Mo (molybdenum) (#229), Ta_Mo-N_i pair, 108-site supercell; PBEsol on rescaled r2SCAN geometries (remark: not checked against measurements); binding energy of the lowest-energy configuration found (positive = attractive): 0.237 eV